Calculated properties

formula  case  functional  mean Born dynamical charge of Sm [e]  mean Born dynamical charge of Hf [e]  mean Born dynamical charge of O [e]
O-deficient, Sm-doped monoclinic HfO₂ (P21/c), 12.5% of cation sites holding Sm and 3.12% of O sites empty for charge neutrality  stress-free, Hf₂₈Sm₄O₆₂ SQS supercell, one configuration  r2SCAN+rVV10  4.03  5.08  -2.55